Computed values

Task: estimate the PBEsol result for ordered Mg0.5Cd0.5Te0.5S0.5 [Pm] ([001], [010] shear strain component = +1.8%).
Answer: strain energy Es 0.330 meV atom⁻¹ and shear stress component 0.208 GPa

Task: estimate the EAM (force field) result for TaW4 [R-3m] (under biaxial strain of +2% in the (11-20) plane).
Answer: strain energy Es 18.94 meV atom⁻¹ and mean in-plane stress σ∥ (positive = tensile) 9.002 GPa

Q: What does Stillinger-Weber (force field) give for ordered Cd0.25Zn0.75S0.75Te0.25 [P3m1] (-1.5% strain applied along the [1-100] axis)?
A: The strain energy Es is 2.065 meV atom⁻¹ and the uniaxial normal stress (compression negative) is -1.868 GPa.

Q: What does r2SCAN-L give for α-cristobalite GeO2 [P41212] (+1.5% uniaxial strain along [100])?
A: The strain energy Es is -0.271 meV atom⁻¹ and the uniaxial normal stress (compression negative) is 0.544 GPa.

Q: What does r2SCAN+rVV10 give for hexagonal magnesium boronitride (under biaxial strain of -0.75% in the (0001) plane)?
A: The strain energy Es is 1.162 meV atom⁻¹ and the mean in-plane stress σ∥ (positive = tensile) is -1.841 GPa.

Task: estimate the r2SCAN result for ordered Mg0.5Cd0.25Hg0.25Te [P3m1] (under biaxial strain of -2% in the (0001) plane).
Answer: strain energy Es 6.212 meV atom⁻¹ and mean in-plane stress σ∥ (positive = tensile) -1.460 GPa

Q: What does rVV10 give for Ga4TeSeS2 [Cm] (+2% biaxial strain in the (100) plane, other dimensions held)?
A: The strain energy Es is 6.349 meV atom⁻¹ and the mean in-plane stress σ∥ (positive = tensile) is 1.858 GPa.

Q: What does vdW-DF give for rock-salt yttrium mononitride [Fm-3m] (under biaxial strain of +0.5% in the (001) plane)?
A: The strain energy Es is 0.756 meV atom⁻¹ and the mean in-plane stress σ∥ (positive = tensile) is 1.511 GPa.

Q: What does PBEsol give for TlSbTeO6 [P312] (under biaxial strain of +2% in the (0001) plane)?
A: The strain energy Es is 9.168 meV atom⁻¹ and the mean in-plane stress σ∥ (positive = tensile) is 4.363 GPa.

Q: What does rigid-ion Morse (force field) give for barium zinc oxide (BaZnO2) [P3_121] (-3% strain applied along the [1-100] axis)?
A: The strain energy Es is 3.543 meV atom⁻¹ and the uniaxial normal stress (compression negative) is -2.199 GPa.

Task: estimate the r2SCAN+SOC result for HfTe [I4_1md] ([110], [001] shear strain component = +4.5%).
Answer: strain energy Es 7.668 meV atom⁻¹ and shear stress component 2.348 GPa

Q: What does PET-OMat-S+D3(BJ) (machine-learned potential) give for B1 zinc(II) oxide (+1.5% strain applied along the [001] axis)?
A: The strain energy Es is 0.776 meV atom⁻¹ and the uniaxial normal stress (compression negative) is 1.700 GPa.

Task: estimate the r2SCAN+D3(BJ) result for 3R-tungsten disulphide [R3m] (+2.4% strain applied along the [1-100] axis).
Answer: strain energy Es 7.315 meV atom⁻¹ and uniaxial normal stress (compression negative) 5.422 GPa

Task: estimate the PBEsol result for ordered Cd0.6Hg0.4Se0.2Te0.8 [R3m] (under biaxial strain of -0.8% in the (10-10) plane).
Answer: strain energy Es 0.800 meV atom⁻¹ and mean in-plane stress σ∥ (positive = tensile) -0.494 GPa

Task: estimate the PET-OMAD-S+D3(BJ) (machine-learned potential) result for orthorhombic tridymite (SiO2) [C2221] (+0.8% uniaxial strain along [100]).
Answer: strain energy Es 0.141 meV atom⁻¹ and uniaxial normal stress (compression negative) 0.394 GPa

Q: What does SevenNet-l3i5 (machine-learned potential) give for D03 Fe3Ga ([001], [110] shear strain component = +2.25%)?
A: The strain energy Es is 1.630 meV atom⁻¹ and the shear stress component is 1.962 GPa.

Q: What does PBEsol give for In4BAs2PSb2 [Cm] (-2.4% biaxial strain in (001), no Poisson relaxation)?
A: The strain energy Es is 13.73 meV atom⁻¹ and the mean in-plane stress σ∥ (positive = tensile) is -3.657 GPa.

Q: What does GFN1-xTB (tight binding) give for ordered Sn0.25Si0.25Ge0.5 [P3m1] (+3% biaxial strain in (0001), no Poisson relaxation)?
A: The strain energy Es is 18.91 meV atom⁻¹ and the mean in-plane stress σ∥ (positive = tensile) is 3.632 GPa.

Q: What does r2SCAN+rVV10 give for Na2LaScSeS3 [Pm] (+1% biaxial strain in the (010) plane)?
A: The strain energy Es is 1.395 meV atom⁻¹ and the mean in-plane stress σ∥ (positive = tensile) is 0.946 GPa.

Q: What does r2SCAN give for Zn3S2Se [I-4m2] (under biaxial strain of -0.5% in the (100) plane)?
A: The strain energy Es is 0.512 meV atom⁻¹ and the mean in-plane stress σ∥ (positive = tensile) is -0.681 GPa.

Q: What does LDA give for rock-salt CsF [Fm-3m] (+0.8% uniaxial strain along [001])?
A: The strain energy Es is 0.292 meV atom⁻¹ and the uniaxial normal stress (compression negative) is 0.487 GPa.

Task: estimate the SCAN+rVV10 result for ordered Rb0.5K0.5AuSe0.5S0.5 [Amm2] (under biaxial strain of -1% in the (001) plane).
Answer: strain energy Es 0.686 meV atom⁻¹ and mean in-plane stress σ∥ (positive = tensile) -0.338 GPa

Q: What does SevenNet-l3i5+D3(BJ) (machine-learned potential) give for Cd2Sn2As2BiSb [C2] (uniaxial [100] strain of +2.4%, laterally clamped)?
A: The strain energy Es is 2.946 meV atom⁻¹ and the uniaxial normal stress (compression negative) is 1.226 GPa.

Q: What does MACE-MPA-0 (machine-learned potential) give for Ta4Nb4MnFe [Cmmm] (+1.6% strain applied along the [010] axis)?
A: The strain energy Es is 2.816 meV atom⁻¹ and the uniaxial normal stress (compression negative) is 3.438 GPa.